{"compound": "gaseous Zr(tBu)(OMe)3⁻", "system": "doublet, anion of: (tert-butyl)trimethoxozirconium", "method": "ωB97X-D3(BJ)", "remark": "the ion is at best metastable", "largest O–Zr–O bond angle [deg]": 155}